RPBE on rescaled r2SCAN geometries gives TiN (space group Fm$\bar{3}$m, cubic) a bulk density of states at the Fermi energy of 0.440 states/(eV atom).
PBEsol + non-self-consistent spin-orbit coupling on rescaled r2SCAN geometries predicts that RuSi (space group Pm$\bar{3}$m, cubic) has a bulk density of states at the Fermi energy of 0.129 states/(eV atom).
PBEsol on rescaled r2SCAN geometries predicts that Mo$_3$Si (space group Pm$\bar{3}$n, cubic) has a bulk density of states at the Fermi energy of 0.448 states/(eV atom).
RPBE on rescaled r2SCAN geometries predicts that Mo$_3$Al (space group Pm$\bar{3}$n, cubic) has a bulk density of states at the Fermi energy of 0.461 states/(eV atom).